First-principles data

We ran optB88-vdW on a (10-10) film of magnesium iridium antimonide (Mg2Ir3Sb) (about 8 Å thick (on the ordered crystal's own axes)) and found that its work function is 4.42 eV.
We ran r2SCAN+rVV10 on a neutral Ga vacancy (site 2 of 2) in CrGa2AlO6 in R3 (40-atom cell, from the pure elements) and found that its defect formation energy is 6.22 eV.
We ran DFT-PBEsol on ZnCP2 in I-42d and found that its energy of formation is 0.56 eV per atom.
We ran GFN1-xTB (tight binding) on Sn2Ge5Si in P1, no. 1 and found that its volume is 25.8 Å³ per atom.
We ran DFT-PBEsol on a Se-for-Te substitution (next to 3 Hf) in a sheet of hafnium titanium telluride (Hf3TiTe8) (1 in 24) and found that its substitution energy is -0.79 eV.
When Ni substituting for Au in Au2Ag7 in P-31m (25% Ni) is calculated with MGGAC, the density of states within about 0.4 eV of the Fermi level is 0.346 states/eV per atom.
We ran rVV10 on a sheet of NbW2S5Te in Cm, no. 8 (2 layers) (remark: doubtful) and found that its work function is 5.32 eV.
When a neutral Hg vacancy (site 1 of 2) in Hg2Zn5S6Te in R3m (42-atom cell) is calculated with DFT (LDA) (remark: doubtful: the moment doesn't fit the electron count, so bands are partly filled on this k-mesh), the net spin moment of the cell is 0.573 μB and the largest spin moment on one atom is 0.088 μB.
Experiment gives undoped CuInS2 (I-42d) a band gap of 1.53 eV (bulk). When a Ti-for-In substitution in CuAu-ordered CuInS2 (1 in 8) is calculated with hybrid DFT (HSE06) (remark: doubtful), the computed widest gap near the Fermi level is 1.352 eV.
Measurements on undoped BaTiO3 (perovskite, P4mm) find a band gap of 3.22 eV. When Ge substituting for O (next to 1 Ti) in BaTiO3 in Pm (1 in 18) is calculated with hybrid DFT (HSE06), the computed widest gap near the Fermi level is 1.690 eV and the computed gap between filled and empty levels is 1.356 eV.
When intermetallic MnFe9CoPt in P4mm, no. 99 is calculated with DFT (r2SCAN), the lattice constant a is 4.090 Å and the lattice constant c is 8.778 Å.
We ran DFT (r2SCAN) on the (110) surface plane of V3SiC in Cmcm, no. 63 (11.5 Å film) and found that its work function is 3.75 eV.
When a P-for-O substitution (3-fold site) in tilasite (CaMgAsO4F) (12.5% P) is calculated with evGW@r2SCAN (remark: doubtful), the computed widest gap near the Fermi level is 3.176 eV.
When Ba4Sb3As in P1, no. 1 is calculated with rMS-RPBEl (remark: doubtful: it includes the strain energy of another functional's geometry), the energy of mixing from BaSb and BaAs in the C2/m structure is 13.68 meV/atom.
When a Co-for-S substitution (site 1 of 3) in hafnium sulfide (HfS3) in P21/m, no. 11 (1 in 24) is calculated with r2SCAN+D3(BJ), the lattice constant a is 5.083 Å, the lattice constant b is 3.603 Å, the lattice constant c is 8.966 Å, the mean distance from the doped site to its nearest neighbour is 2.220 Å and the change in volume per atom is -0.160 %.
Experimentally, KBr (Fm-3m) has a refractive index of 1.53. When rock-salt KBr in Fm-3m, no. 225 is calculated with GW (G₀W₀@r2SCAN), the onset of strong absorption (10 per μm) is 7.472 eV, the reflectance at 589 nm is 4.713 %, the refractive index at 589 nm is 1.555, the extinction coefficient at 589 nm is 0.000, the refractive index at 193 nm is 1.774 and the extinction coefficient at 193 nm is 0.000.
When the (100) surface plane of intermetallic CaPtAl in Pnma, no. 62 (10.6 Å film) is calculated with r2SCAN+D3(BJ)-ATM+SOC (remark: doubtful: it includes the strain energy of another functional's geometry), the surface energy is 1.49 J/m².
We ran DFT-PBEsol on the (100) surface plane of intermetallic Ti2Ir in I4/mmm, no. 139 (6.1 Å film) and found that its surface energy is 2.88 J/m².
When Pt2Al in Pnma is calculated with hybrid DFT (HSE06), the bulk modulus is 224 GPa.
We ran rVV10 on a neutral vacancy on the Te sublattice (site 4 of 4) in PtSeTe in P3m1, no. 156 (36-atom cell, from the pure elements) and found that its defect formation energy is 1.50 eV.
We ran r2SCAN+D3(BJ)-ATM on titanium molybdenum niobium carbide (TiMo2NbC4) in P-1, no. 2 and found that its density of states within about 0.4 eV of the Fermi level is 0.287 states/eV per atom.
We ran HSE06+D3(BJ) on a neutral P interstitial in Zr5P2Se4 in C2/m (33-atom cell) and found that its density of states within about 0.4 eV of the Fermi level is 0.300 states/eV per atom.
We ran DFT (r2SCAN) on the (010) surface plane of intermetallic Cr2Fe in Fmmm, no. 69 (9.7 Å film) (remark: doubtful: the cells may be in different spin or electronic states, so their differences needn't come from the stated change) and found that its density of states within about 0.2 eV of the Fermi level is 0.855 states/eV per atom, its spin polarisation near the Fermi level is -7.75 % and its largest spin moment on one atom is 2.724 μB.
We ran DFT (r2SCAN) on the (10-10) surface plane of intermetallic ScPt2Zn in P63/mmc, no. 194 (11.1 Å film) and found that its work function is 4.13 eV.